PBEsol run on titanite-type CaGe2O5 [C2/c], chromium dopant on a calcium site (CrCa), on 1 of 4 sublattice sites (remark: doubtful) finished: calculated max. energy gap near EF = 1.644 eV